Simulation summary

formula & system & functional & remark & log10 of the desorption rate constant in s⁻¹ (200 °C) & log10 of the desorption rate constant in s⁻¹ (300 °C) & log10 of the desorption rate constant in s⁻¹ (400 °C) \\
\hline
surface-bound Pt(CH2CHCH2)2 on PtSi (011) in the b < a < c axis setting, Si-terminated & - & detailed balance with unit sticking on optB88-vdW//rev-vdW-DF2 & the same calculation in rev-vdW-DF2 missed its lab check on binding energies & -23.3 & -16.2 & -11.2 \\
H2O on the Si-terminated (10-12) surface of TaSi2 & - & detailed balance with unit sticking on optB88-vdW//rev-vdW-DF2 & the same calculation in rev-vdW-DF2 missed its lab check on binding energies & 11.2 & 11.8 & 12.2 \\
CH3 adsorbate on Ni-terminated δ-Ni2Si(100) (lattice axes b < a < c) & - & detailed balance with unit sticking on optB88-vdW//rev-vdW-DF2 & the same calculation in rev-vdW-DF2 missed its lab check on binding energies & -4.6 & -0.9 & 1.7 \\
Al(CH2CHCH2)(CH3)2/CoAl(110) with mixed Al/Co termination & - & detailed balance with unit sticking on rev-vdW-DF2 & this method missed its lab check on binding energies; a bond is so stretched that an adsorbate may be little more than its pieces; some starts fell apart, so it may be short-lived & -10.0 & -5.1 & -1.7 \\
BH2I adsorbed on Mo(321) & - & detailed balance with unit sticking on optB88-vdW//rev-vdW-DF2 & the same calculation in rev-vdW-DF2 missed its lab check on binding energies & -16.6 & -10.8 & -6.8 \\
HMe-amd adsorbed on Ru/Si-terminated CsCl-type RuSi(110) & HMe-amd: N,N'-dimethylacetamidine & detailed balance with unit sticking on rev-vdW-DF2 & this method missed its lab check on binding energies & 4.7 & 7.0 & 8.5 \\
SiClI3 adsorbed on Si-terminated TiSi(210) (axes b < c < a) & - & detailed balance with unit sticking on optB88-vdW//rev-vdW-DF2 & the same calculation in rev-vdW-DF2 missed its lab check on binding energies; an adsorbate has partly split; some starts fell apart, so it may be short-lived & -8.8 & -4.4 & -1.4 \\
SiH3Cl on the Si-terminated (10-12) surface of NbSi2 & - & detailed balance with unit sticking on r2SCAN+rVV10//rev-vdW-DF2 & the same calculation in rev-vdW-DF2 missed its lab check on binding energies; some starts fell apart, so it may be short-lived & 5.9 & 7.7 & 9.0 \\
Al(CH3CH(CH2)CH3)2Cp/Al3Sc(111) (Al/Sc termination) & - & detailed balance with unit sticking on rev-vdW-DF2 & this method missed its lab check on binding energies & 2.9 & 5.8 & 7.7 \\
Ni(Me-amd)2 adsorbed on Si-terminated NiSi2(111) & Me-amd: N,N'-dimethylacetamidinate & detailed balance with unit sticking on r2SCAN+rVV10//rev-vdW-DF2 & the same calculation in rev-vdW-DF2 missed its lab check on binding energies & -23.4 & -15.6 & -10.2 \\
SiF2/CoSi2(110) with mixed Co/Si termination & - & detailed balance with unit sticking on rev-vdW-DF2 & this method missed its lab check on binding energies & -3.0 & 0.4 & 2.8 \\
TaF3 adsorbed on N-terminated ε-TaN(10-11) & - & detailed balance with unit sticking on r2SCAN+rVV10//rev-vdW-DF2 & the same calculation in rev-vdW-DF2 missed its lab check on binding energies & -38.8 & -29.0 & -22.1 \\
c-CH2CH2CH2CH2CH2 on RhAl(110) with mixed Al/Rh termination & - & detailed balance with unit sticking on r2SCAN+rVV10//rev-vdW-DF2 & the same calculation in rev-vdW-DF2 missed its lab check on binding energies & 9.0 & 10.2 & 11.1 \\
cyclo[CH2CH2CH2CH2CH2] adsorbate on the Si-terminated IrSi(011) facet (axes b < a < c) & - & detailed balance with unit sticking on rev-vdW-DF2 & this method missed its lab check on binding energies & 11.1 & 11.9 & 12.4 \\
SiCl2F2 on the Si-terminated (110) surface of Mo3Si & - & detailed balance with unit sticking on rev-vdW-DF2 & this method missed its lab check on binding energies & 13.0 & 13.4 & 13.7 \\
AlH(N(CH3)2)2 adsorbed on Al-terminated γ-TiAl(110) & - & detailed balance with unit sticking on optB88-vdW//rev-vdW-DF2 & the same calculation in rev-vdW-DF2 missed its lab check on binding energies & -9.9 & -4.7 & -1.2 \\
HN(CH3)2 adsorbed on W(110) & - & detailed balance with unit sticking on optB88-vdW//rev-vdW-DF2 & the same calculation in rev-vdW-DF2 missed its lab check on binding energies & 2.7 & 5.1 & 6.8 \\
AlH2(iPr-amd) adsorbed on Al/Ni-terminated NiAl(110) & iPr-amd: N,N'-diisopropylacetamidinate & detailed balance with unit sticking on RPBE//rev-vdW-DF2 & the same calculation in rev-vdW-DF2 missed its lab check on binding energies & 7.2 & 9.1 & 10.4 \\
CH3 on the Al-terminated (100) surface of RuAl & - & detailed balance with unit sticking on RPBE//rev-vdW-DF2 & the same calculation in rev-vdW-DF2 missed its lab check on binding energies & -5.0 & -1.5 & 1.0 \\
Si3H8 adsorbed on the Si-terminated (10-11) surface of hexagonal MoSi2 & - & detailed balance with unit sticking on rev-vdW-DF2 & this method missed its lab check on binding energies & 11.2 & 12.0 & 12.5 \\
IrF3/Ir(211) adsorption system & - & detailed balance with unit sticking on optB88-vdW//rev-vdW-DF2 & the same calculation in rev-vdW-DF2 missed its lab check on binding energies; some starts fell apart, so it may be short-lived & -29.0 & -20.8 & -15.1 \\
Rh(CH2CHCH2)3/Rh(211) adsorption system & - & detailed balance with unit sticking on r2SCAN+rVV10//rev-vdW-DF2 & the same calculation in rev-vdW-DF2 missed its lab check on binding energies; some starts fell apart, so it may be short-lived; the slab's lower magnetic state isn't used & -35.8 & -26.4 & -19.9 \\
SiI2 on the Si-terminated (110) surface of Mo5Si3 & - & detailed balance with unit sticking on optB88-vdW//rev-vdW-DF2 & the same calculation in rev-vdW-DF2 missed its lab check on binding energies & -11.6 & -6.6 & -3.1 \\
SiCl3CH3 adsorbed on Si-terminated MnP-type RhSi(011) (axes b < a < c) & - & detailed balance with unit sticking on r2SCAN+rVV10//rev-vdW-DF2 & the same calculation in rev-vdW-DF2 missed its lab check on binding energies & 10.9 & 11.7 & 12.3 \\